Simulation summary

DFT-r2SCAN run on Sc6Zn23Ge [Fm-3m] finished: unscreened plasma energy of free electrons = 3.35 eV, lowest plasmon = 13.21 eV, plasmonic quality −ε1/ε2 at 633 nm = 0.20, sunlight absorbed by an opaque piece = 38 %, daylight through a 10 nm film = 24 %, mean interband ε2 from 800 to 2500 nm = 53
r2SCAN+rVV10 run on bismuth(III) telluride (Bi₂Te₃) [Fmm2] (remark: elastically unstable) finished: elastic constant (C44) = -7.3 GPa, elastic constant (C55) = 18.4 GPa, elastic constant (C66) = 23.4 GPa
r2SCAN+U shifted to the HSE06 gap run on SrCo4O8 [C2/m] finished: refractive index at 589 nm (nearly perpendicular to the ab plane) = 2.17, refractive index at 589 nm (along b) = 2.69, refractive index at 589 nm (at 4° from a) = 2.80
r2SCAN+rVV10 run on La₄Sb₂PN₂ [C2/m] finished: mean interband ε2 from 800 to 2500 nm = 3.6